Computed values

Task: estimate the r²SCAN result for the (110) surface of zinc-blende Si₀.₅Ge₀.₅ (H-capped slab of thickness 9.8 Å).
Answer: electron affinity 3.35 eV

Task: estimate the PBEsol result for the (101̄0) surface of CoAg intermetallic [P6₃/mmc, no. 194] (d_slab = 9.2 Å).
Answer: work function 4.78 eV